Calculated properties

compound & case & method & remark & result \\
\hline
rutile TiO2 & (001) film at +1% biaxial strain, space group I212121, the ideal rutile cell's axes a ≤ b & PBEsol on r²SCAN+rVV10 geometries & not checked against measurements; its symmetry isn't settled & mean Born effective charge of Ti along a 6.07 e; mean Born effective charge of Ti along b 6.07 e; mean Born effective charge of Ti along c 7.65 e; mean Born effective charge of O along a -3.04 e; mean Born effective charge of O along b -3.04 e; mean Born effective charge of O along c -3.82 e \\
perovskite SrTiO$_{3}$ with 1 Ti replaced by Zr in a supercell of 4 formula units & (001) film at -3% biaxial strain, space group P4, pseudocubic axes a ≤ b & PBEsol on r²SCAN+rVV10 geometries & not checked against measurements; for one orientation of the dopants & mean Born effective charge of Ti along a 6.96 e; mean Born effective charge of Ti along b 6.96 e; mean Born effective charge of Ti along c 5.60 e; mean Born effective charge of O along a -3.11 e; mean Born effective charge of O along b -3.11 e; mean Born effective charge of O along c -2.80 e \\
8-formula-unit CaTiO$_{3}$ perovskite supercell with 2 Y substituted for Ca and 2 Al for Ti & one quasi-random cell, stress-free, space group P1, pseudocubic axes a ≤ b ≤ c & PBEsol on r²SCAN+rVV10 geometries & not checked against measurements & mean Born effective charge of Ti along a 6.26 e; mean Born effective charge of Ti along b 6.15 e; mean Born effective charge of Ti along c 6.58 e; mean Born effective charge of Al along a 3.83 e; mean Born effective charge of Al along b 3.85 e; mean Born effective charge of Al along c 2.96 e \\
rutile TiO2 & (111) film clamped to the lattice of SnO2, space group Cc, the ideal rutile cell's axes a ≤ b & PBEsol on r²SCAN+rVV10 geometries & not checked against measurements & mean Born effective charge of Ti along a 5.35 e; mean Born effective charge of Ti along b 5.35 e; mean Born effective charge of Ti along c 7.12 e; mean Born effective charge of O along a -2.68 e; mean Born effective charge of O along b -2.68 e; mean Born effective charge of O along c -3.56 e \\
Zr-doped rutile TiO$_{2}$ (1 Zr replacing Ti in 8 formula units) & (001) film at +2% biaxial strain, space group C2, the ideal rutile cell's axes a ≤ b & PBEsol on r²SCAN+rVV10 geometries & not checked against measurements & mean Born effective charge of Ti along a 5.62 e; mean Born effective charge of Ti along b 5.62 e; mean Born effective charge of Ti along c 7.33 e; mean Born effective charge of Zr along a 5.80 e; mean Born effective charge of Zr along b 5.80 e; mean Born effective charge of Zr along c 7.23 e \\
TiO$_{2}$:Be (rutile, 1 Be_Ti + 1 V_O in 16 f.u.) & lowest arrangement found, stress-free, space group P1, the ideal rutile cell's axes a ≤ b & PBEsol on r²SCAN+rVV10 geometries & not checked against measurements; the rutile cell is partly reconstructed; the rutile cell can't hold a distortion that may lower it & mean Born effective charge of Ti along a 5.68 e; mean Born effective charge of Ti along b 5.79 e; mean Born effective charge of Ti along c 6.99 e; mean Born effective charge of Be along a 2.33 e; mean Born effective charge of Be along b 1.63 e; mean Born effective charge of Be along c 2.58 e \\
perovskite SrTiO$_{3}$ with 1 Sr replaced by Ba in a supercell of 4 formula units & (001) film clamped to the lattice of LaNiO3, space group Cmm2, pseudocubic axes a ≤ b & PBEsol on r²SCAN+rVV10 geometries & not checked against measurements; for one orientation of the dopants & mean Born effective charge of Ti along a 7.16 e; mean Born effective charge of Ti along b 7.03 e; mean Born effective charge of Ti along c 5.27 e; mean Born effective charge of O along a -3.25 e; mean Born effective charge of O along b -3.21 e; mean Born effective charge of O along c -2.66 e \\
rutile TiO2 with 2 Er for Ti and 1 O vacancy in 8 formula units & lowest arrangement found, stress-free, space group Imm2, the ideal rutile cell's axes a ≤ b & PBEsol on r²SCAN+rVV10 geometries & not checked against measurements & mean Born effective charge of Ti along a 5.20 e; mean Born effective charge of Ti along b 5.20 e; mean Born effective charge of Ti along c 5.94 e; mean Born effective charge of Er along a 4.08 e; mean Born effective charge of Er along b 4.08 e; mean Born effective charge of Er along c 4.78 e \\
perovskite-type SrTiO$_{3}$ with 2 In on the Ti sublattice and 1 vacancy on the O sublattice per 8 formula units & lowest arrangement found, stress-free, space group P1, pseudocubic axes a ≤ b ≤ c & PBEsol on r²SCAN+rVV10 geometries & not checked against measurements & mean Born effective charge of Ti along a 6.44 e; mean Born effective charge of Ti along b 5.91 e; mean Born effective charge of Ti along c 5.94 e; mean Born effective charge of O along a -2.87 e; mean Born effective charge of O along b -2.73 e; mean Born effective charge of O along c -2.80 e \\
TiO$_{2}$ (anatase, 8 f.u.) with Ti partially replaced by 1 Gd and 1 Ta & lowest arrangement found, stress-free, space group P1, the ideal anatase cell's axes a ≤ b & PBEsol on r²SCAN+rVV10 geometries & not checked against measurements & mean Born effective charge of Ti along a 6.24 e; mean Born effective charge of Ti along b 6.16 e; mean Born effective charge of Ti along c 5.22 e; mean Born effective charge of Gd along a 3.85 e; mean Born effective charge of Gd along b 4.17 e; mean Born effective charge of Gd along c 4.36 e \\
16-formula-unit anatase TiO$_{2}$ cell containing 1 Ga_Ti and 1 Cl_O & lowest arrangement found, stress-free, space group P1, the ideal anatase cell's axes a ≤ b & PBEsol on r²SCAN+rVV10 geometries & not checked against measurements & mean Born effective charge of Ti along a 6.39 e; mean Born effective charge of Ti along b 6.25 e; mean Born effective charge of Ti along c 5.58 e; mean Born effective charge of Ga along a 4.14 e; mean Born effective charge of Ga along b 3.58 e; mean Born effective charge of Ga along c 3.24 e \\
perovskite SrTiO3 with 4 Ba for Sr in 8 formula units & one quasi-random cell, (001) film at -2% biaxial strain, space group P42mc, pseudocubic axes a ≤ b & PBEsol on r²SCAN+rVV10 geometries & not checked against measurements; for one orientation of the dopants & mean Born effective charge of Ti along a 7.07 e; mean Born effective charge of Ti along b 7.07 e; mean Born effective charge of Ti along c 5.42 e; mean Born effective charge of O along a -3.24 e; mean Born effective charge of O along b -3.24 e; mean Born effective charge of O along c -2.73 e \\
Si-substituted anatase TiO$_{2}$ (1 Si on Ti sites per 8 formula units) & (001) film at -2% biaxial strain, space group P-42m, the ideal anatase cell's axes a ≤ b & PBEsol on r²SCAN+rVV10 geometries & not checked against measurements; its symmetry isn't settled & mean Born effective charge of Ti along a 6.26 e; mean Born effective charge of Ti along b 6.26 e; mean Born effective charge of Ti along c 5.40 e; mean Born effective charge of Si along a 4.84 e; mean Born effective charge of Si along b 4.84 e; mean Born effective charge of Si along c 4.49 e \\
a (100) superlattice of rutile TiO2 and SiO2 & 1 and 3 cation planes in turn, stress-free, space group P2/m, the ideal rutile cell's axes & PBEsol on r²SCAN+rVV10 geometries & not checked against measurements & mean Born effective charge of Ti along a 3.65 e; mean Born effective charge of Ti along b 4.40 e; mean Born effective charge of Ti along c 7.65 e; mean Born effective charge of Si along a 4.44 e; mean Born effective charge of Si along b 4.18 e; mean Born effective charge of Si along c 4.12 e \\
TiO$_{2}$ with a rutile-type crystal structure & (100) film strained 50% of the way to the lattice of IrO2, space group Pnn2, the ideal rutile cell's axes & PBEsol on r²SCAN+rVV10 geometries & not checked against measurements; functionals give different space groups & mean Born effective charge of Ti along a 6.38 e; mean Born effective charge of Ti along b 6.34 e; mean Born effective charge of Ti along c 7.09 e; mean Born effective charge of O along a -3.19 e; mean Born effective charge of O along b -3.17 e; mean Born effective charge of O along c -3.55 e \\
anatase TiO$_{2}$ co-doped with 1 Al substituting for Ti and 1 interstitial Li per 16 formula units & lowest arrangement found, stress-free, space group C2, the ideal anatase cell's axes a ≤ b & PBEsol on r²SCAN+rVV10 geometries & not checked against measurements & mean Born effective charge of Ti along a 6.40 e; mean Born effective charge of Ti along b 6.40 e; mean Born effective charge of Ti along c 5.59 e; mean Born effective charge of Al along a 3.63 e; mean Born effective charge of Al along b 3.63 e; mean Born effective charge of Al along c 3.58 e \\
anatase TiO2 with 2 Sc for Ti and 1 Mo for Ti in 16 formula units & lowest arrangement found, stress-free, space group P-4m2, the ideal anatase cell's axes a ≤ b & PBEsol on r²SCAN+rVV10 geometries & not checked against measurements & mean Born effective charge of Ti along a 6.48 e; mean Born effective charge of Ti along b 6.48 e; mean Born effective charge of Ti along c 5.52 e; mean Born effective charge of Sc along a 4.75 e; mean Born effective charge of Sc along b 4.75 e; mean Born effective charge of Sc along c 4.31 e \\